Computed values

harmonic transition-state theory on optB88-vdW//rev-vdW-DF2 predicts that the elementary step AlF3* + * → AlF2* + F* on W(110) (remark: the same calculation in rev-vdW-DF2 missed its lab check on barriers) has a decadic logarithm of the forward rate coefficient in s⁻¹ at 200 °C of 6.2, a decadic logarithm of the forward rate coefficient in s⁻¹ at 300 °C of 7.3, a decadic logarithm of the forward rate coefficient in s⁻¹ at 400 °C of 8.1, a 300 °C reverse rate constant per site at unit coverages, log10(k/s⁻¹) of 11.2 and a log10 of the probability of reaction per surface impingement from the gas at 300 °C of 0.0.

r2SCAN+rVV10 gives the etch step (*Si)2(*SiCl)SiCl + HCl(g) → (*Si)(*SiCl)SiCl2 + *SiH (HCl breaking the Si-Si back bond) on Si(100)-(2×1) surface with every surface dimer terminated by one Cl per atom (1.18 nm² surface cell) a zero-point energy contribution to the activation energy from the adsorbed state of -0.05 eV, a zero-point energy correction to the transition-state energy, relative to the separated reactants of -0.03 eV, a zero-point correction to the adsorption energy before reaction of 0.02 eV and a zero-point vibrational energy correction to the reaction energy, separated reactants to product of 0.06 eV.

rev-vdW-DF2 gives the reaction HCN* → CH* + N* on Ru(0001) (remark: this method missed its lab check) an activation energy from the adsorbed reactant of 0.64 eV and a transition-state energy relative to the gas-phase reactant of -1.41 eV.

r²SCAN predicts that the bcc Ta Σ3[1-10](441)/(225) ATGB (remark: not checked against measurements; a lower structure may exist; may depend on the cell's size) has a W_sep (work of separation) of 4.57 J m⁻².

r2SCAN+rVV10 predicts that NEt3 adsorbed on 4H-SiC(0001), with one OH on each top Si atom (coverage 1.02 per nm², intact) (remark: not checked against measurements; an idealized termination) has an E_ads (negative for stable adsorption) of -0.62 eV.

PBEsol + a Boltzmann size-effect model predicts that orthorhombic NbRh in Pmma (single-crystalline, (011) top surface, in-plane current with I ⟂ [01-1], specularity parameter p = 0 at all surfaces) (remark: not checked against measurements; its bulk resistivity comes from a calculation that missed its lab check; the lattice has imaginary phonons at 295 K in one or more functionals) has a ρ_film (5 nm, 295 K) of 60.2 μΩ·cm, a ρ_film (10 nm, 295 K) of 54.4 μΩ·cm and a ρ_film (20 nm, 295 K) of 51.6 μΩ·cm.

transition-state theory on rev-vdW-DF2//r2SCAN+rVV10 gives the reaction [CH3O3S]* + HfCl4 → Cl* + [CH3O3S]HfCl3 at a full inhibitor layer of methanesulfonic acid (bound by MeSO3H + OH* → CH3SO3* + H2O; 3.4 per nm²) on amorphous SiO2 with 4.1 OH per nm² (1.45 nm² cell, gas at 10 Pa) (remark: not checked against measurements; one patch of a glass that a learned potential made; the slab has a lower form; with estimated vibrations) a log10 of the net rate per site in s⁻¹ at 150 °C, ignoring competing reactions of -5.8, a log10 of the net rate per site in s⁻¹ at 250 °C, ignoring competing reactions of -5.0 and a log10 of the net rate per site in s⁻¹ at 350 °C, ignoring competing reactions of -4.5.

r2SCAN+rVV10//rev-vdW-DF2 gives the reaction CHCCHCO* → CCCHCO* + H* on Si-terminated CoSi2(111) (remark: the same calculation in rev-vdW-DF2 missed its lab check) an activation energy from the adsorbed reactant of 1.49 eV and a transition-state energy relative to the gas-phase reactant of -2.08 eV.

harmonic transition-state theory on rev-vdW-DF2 predicts that the reaction Cu(acac)2* → Cu(acac)* + acac* on Al-terminated θ-CuAl2(001) precovered with 1.6 CH3CH(CH2)CH3 per nm² (1.83 nm² cell, acac: acetylacetonate) (remark: this method missed its lab check on clean surfaces' barriers; the surface itself rearranges; counts from the reactant's rearranged layer; no saddle, as the path falls straight to the products; may be too fast, as any rise to the separated fragments isn't counted) has a common logarithm of the reaction probability per surface collision from the gas phase at 300 °C, layer blocking not included of 0.0.

rev-vdW-DF2 gives Al substituting for Ti at the coincidence interface of C54 TiSi2(001) with two sheets of graphene (one solute atom per 0.59 nm², matched at 1:4 surface cells, rotated by 0.1°, graphene strained by -2.8% and -3.4%, with a the shortest axis and c the longest) (remark: the same calculation in r2SCAN missed its lab check; an idealized interface, with no sites tried inside the graphene) a Rice-Wang change in work of separation per solute atom, solute on the TiSi2 fracture surface (negative if embrittling) of -0.63 eV.

B2GP-PLYP-D3(BJ)//ωB97X-D3(BJ) gives the gas-phase dissociation HfMeCl → HfMe + Cl (remark: not checked against measurements) a bond dissociation energy at 0 K of 5.21 eV.

HSE predicts that a Ru atom occupying an Al lattice site in YAG (yttrium aluminium garnet) in Ia-3d (at the 16a Wyckoff position with 6 O nearest neighbours, average distance 1.92 Å) has a Ru–O nearest-neighbour bond length for charge +2 of 1.93 Å, a distance of the Ru atom from the lattice site, charge +2 of 0.00 Å, a Ru–O nearest-neighbour bond length for charge +1 of 1.98 Å, a distance of the Ru atom from the lattice site, charge +1 of 0.00 Å, a Ru–O nearest-neighbour bond length for charge 0 of 2.03 Å and a distance of the Ru atom from the lattice site, charge 0 of 0.00 Å.

LAK on r2SCAN geometries gives an O atom (bonded to 2 In and 2 Zn; 2.86 Å from the defect) at interstitial H (charge -1; as H on metal; nearest metals In at 2.0 Å, In at 2.0 Å, Zn at 2.4 Å, Zn at 2.8 Å and In at 3.6 Å) in amorphous indium gallium zinc oxide with an atomic ratio of In:Ga:Zn = 5:1:3 (remark: such values missed their lab check; a learned potential made the glass; usually not the lowest form at this charge) a C_Q(¹⁷O) of 1.66 MHz.

r²SCAN gives a Si atom occupying a Ga lattice site in wurtzite gallium mononitride in P63mc (net charge +1 e) a N Bader charge (mean of 4 atoms, 1.8 Å from defect centre) of -1.86 e and a Ga Bader charge (mean of 12 atoms, 3.2 Å from defect centre) of 1.62 e.

rev-vdW-DF2 gives the reaction MoCp(CO)2(NO)* → MoCp(CO)(NO)* + CO* on Mo(110) precovered with 1.1 (Cp) per nm² (surface cell area 1.75 nm²) (remark: the barrier may be too high, as the path starts above the reactants' lowest state) a d(Mo–C) at the transition state for the bond being cleaved of 2.58 Å, a magnitude of the TS imaginary frequency with the slab atoms held fixed of 66 cm^-1, a q_ads(TS), net Bader charge of -2.73 e and a ZPE correction to the forward barrier of -0.02 eV.

r2SCAN+rVV10 with HSE06 band edges predicts that a B atom occupying a Te lattice site in rhombohedral diantimony tritelluride (Wyckoff 6c, CN = 3 (Sb), d_avg = 3.00 Å, μ_i = μ_i(elemental phase)) (remark: an unsure finite-size correction; not checked against measurements) has a defect formation energy E^f for a mid-gap Fermi level of 2.93 eV and a thermodynamically stable charge state at E_F = E_VBM + E_g/2 of -2 e.

harmonic transition-state theory on RPBE//rev-vdW-DF2 gives the reaction CH3CHCHC* → CH2CHCHC* + H* on Si-terminated ZrSi2(021) (axes c < a < b) a decadic logarithm of the forward rate coefficient in s⁻¹ at 200 °C of 0.3, a decadic logarithm of the forward rate coefficient in s⁻¹ at 300 °C of 2.6, a decadic logarithm of the forward rate coefficient in s⁻¹ at 400 °C of 4.2 and a 300 °C reverse rate constant per site at unit coverages, log10(k/s⁻¹) of 0.2.

transition-state theory on optB88-vdW//r2SCAN+rVV10 gives the reaction [C6H6N]* + Ru(C6H6)(chd) → [C6H6N]Ru(C6H6)* + chd (Ru(C6H6)(chd) = (benzene)(1,3-cyclohexadiene)ruthenium) at a full inhibitor layer of aniline (bound by aniline → C6H6N* + ½ H2; 4.5 per nm²), less one molecule per cell, on TiN(100) (clean surface) (in-plane cell area 1.78 nm², pressure of the gas 10 Pa) (remark: not checked against measurements; an unconfirmed saddle; its electronic state is in doubt; with estimated vibrations) an Arrhenius activation energy referenced to the adsorbed state at 250 °C of 2.36 eV, a log10 of the forward rate constant from the adsorbed state (s⁻¹) at 250 °C of -9.7 and a log10 of the probability of reaction per gas-surface collision at 250 °C of -20.4.

ωB97X-D3(BJ) gives the gas-phase reaction Si(CH3)3(OCH3) + SiH3NHSiH3 → Si(CH3)3(N(SiH3)2) + CH3OH (second reactant: a molecular model of an imide bridge; surface modeled: silicon nitride) a reaction entropy change ΔS at 298 K and a pressure of 1 bar of -26.4 J/(mol K) and a ZPE contribution to the enthalpy of reaction of 2.1 kJ mol⁻¹.

HSE06+D3(BJ) predicts that an O dangling bond (backed by two Hf) near the interface of amorphous HfO2 on monolayer WS2 (1.2 Å into the amorphous HfO2 from interface 1) (remark: one site in one model; a metastable level; the glass itself may hold the carrier; this method missed its lab check) has an energy separation from the monolayer WS2 VBM up to the (+1/0) transition level of 0.07 eV, a transition level below conduction band of monolayer WS2 (+1/0) of 1.99 eV, a thermodynamic transition level ε(+1/0) relative to the valence band maximum of amorphous HfO2 of 1.34 eV and an energy from the +1/0 transition level up to the amorphous HfO2 CBM of 4.21 eV.

r²SCAN gives an O atom (bonded to 2 In and 2 Ga; 2.67 Å from the defect) at an O vacancy holding one H (charge -1; as H on metal; the missing O was bonded to 1 In, 1 Ga and 1 Zn; nearest metals In at 1.9 Å, Ga at 2.1 Å, Zn at 2.1 Å, Ga at 2.8 Å and Ga at 3.2 Å) in amorphous InGaZnO4 (remark: such values missed their lab check; a learned potential made the glass; it may ionize in a larger cell; metals trap two of the electrons, and in HSE06 such forms are almost never as stable as charge +1) a C_Q(¹⁷O) of 2.55 MHz and a quadrupolar asymmetry of 0.61.

PBE0-D3(BJ)//ωB97X-D3(BJ) gives cleavage of the V(OH)3–O bond in gas-phase VO(OH)3 (remark: not checked against measurements) a bond dissociation energy at 0 K of 5.81 eV.

RPBE//rev-vdW-DF2 predicts that the decomposition of surface-bound CHCHC to surface-bound CHC and CH on aluminum-terminated RuAl(100) has an activation energy from the adsorbed reactant of 1.83 eV.

LAK on r2SCAN geometries predicts that an O atom (bonded to 2 Ga and 1 Zn; 2.83 Å from the defect) at interstitial H (charge +1; as a hydroxyl; nearest metals Ga at 2.4 Å, Ga at 2.5 Å, Ga at 2.8 Å, Ga at 2.8 Å and In at 3.2 Å) in amorphous indium gallium zinc oxide with an atomic ratio of In:Ga:Zn = 2:3:1 (remark: such values missed their lab check; a learned potential made the glass) has a C_Q(¹⁷O) of 6.01 MHz.

HSE gives a Si dangling bond (backed by one Ge, one O and one Si) with Al in place of the Si near the interface of HfO2/SiO2 on Si0.75Ge0.25(001) strained to Si (0.6 Å inside Si0.75Ge0.25 from interface 1, the top Si0.75Ge0.25 (001) surface capped by SiO2) (remark: one site in one model; a hybrid's energy for a metal is a doubtful reference; not checked against measurements) a passivation reaction energy (negative if exothermic) exchanging atoms with fcc Al and Si (Fermi level at mid-gap of Si0.75Ge0.25) of -1.02 eV.

r²SCAN predicts that Si-substituted HfO2 with the tetragonal P42/nmc structure and an Si cation fraction of 6.25% (lattice-matched to the polar phase's (001) plane under -2% biaxial strain, own minimum-energy orientation, cation disorder from a single Hf30Si2O64 SQS) (remark: not checked against measurements; the tetragonal cell is distorted, and is tetragonal only on average) has a ⟨ε_∞⟩ of 4.57.

HSE06 on r2SCAN geometries predicts that a Ga atom (neighbours O at 1.89, 1.89, 1.99, 2.04 and 2.06 Å; nearest metal Ga at 2.82 Å; 2.1 Å from the defect) at an O vacancy holding one H (charge 0; as H on metal; the missing O was bonded to 2 Ga and 2 Zn; nearest metals Ga at 1.9 Å, Zn at 2.1 Å, Ga at 2.1 Å, Zn at 3.2 Å and Ga at 3.2 Å) in amorphous GaZnO_x (Ga/Zn = 2/1) (remark: not checked against measurements; a learned potential made the glass; this method's Ga and In couplings were 30 to 70% too small in two measured radicals; the isotropic part lacks core polarization; this form is never the stable one in HSE06) has a ⁶⁹Ga Fermi-contact hyperfine constant of 60.1 MHz, a principal ⁶⁹Ga hyperfine coupling constant of smallest magnitude of 55.3 MHz, a ⁶⁹Ga HFC tensor principal value of intermediate magnitude of 56.0 MHz and a principal value of A(⁶⁹Ga) with the largest magnitude of 68.9 MHz.

ωB97M-V/SMD//B3LYP-D4 predicts that the first transition state in the aqueous cleavage of the Si-Si bond of SiH(SiH3)2-SiH3 (a cluster model of silicon) by water (helped by F⁻) (3 further explicit waters, etchant at 1 mol/L, associative path; at this point: Si-O forms and 2 H transfers) has a bond order (Wiberg) of the Si–Si linkage to the departing fragment of 0.99, an IAO atomic charge at the Si centre of 0.13 e, an IAO charge q(Si) of the leaving atom of 0.40 e and a Wiberg bond order of the Si–O bond being formed of 0.19.

r²SCAN gives an O atom (bonded to 3 Ga; 2.83 Å from the defect) (the higher in coupling of 2 such) at an O vacancy holding one H (charge +1; as H on metal; the missing O was bonded to 3 Ga; nearest metals Ga at 1.8 Å, Ga at 2.0 Å, Ga at 2.9 Å, Ga at 3.0 Å and Ga at 3.4 Å) in amorphous Ga2O3 (remark: such values missed their lab check; a learned potential made the glass) a C_Q(¹⁷O) of 5.22 MHz and a quadrupolar asymmetry of 0.80.

LDA on rescaled PBEsol geometries predicts that the surface step with line direction [010] on the (100) plane of cubic Rh (elemental rhodium) in Fm-3m (no reconstruction, monolayer-high, from the (401) vicinal surface with 7.5 Å wide terraces) (remark: the same calculation in r2SCAN+rVV10 missed its lab check) has a step energy per repeat unit along the edge of 496 meV and an E_step per unit length of 132.2 meV/Å.

PBE0-D3(BJ) gives the gas-phase reaction Hf(NMe2) → Hf + NMe2 a Hf-N bond distance to the departing ligand in the reactant complex of 1.968 Å, a total Wiberg-Mayer bond order to the leaving ligand of 1.21, a relaxed force constant of the breaking bond of 371 N/m, a net Bader charge on the leaving group in the reactant of -0.55 e and a vertical bond dissociation energy, electronic energy only of 380 kJ mol⁻¹.

r2SCAN+rVV10 predicts that the reaction Ge2H6(g) → GeH3* + GeH3* (dissociative adsorption) at two neighbouring rebonded atoms at a step's foot (bare Ge and bare Ge) on Si(001)-(2×1) with SB steps having rebonded edges and H passivation away from the reaction site (4.73 nm² surface cell) (remark: this method missed its lab check on barriers) has an E_a from the adsorbed state of 0.50 eV, a TS energy vs. separated reactants of -0.01 eV and a reverse reaction barrier of 2.35 eV.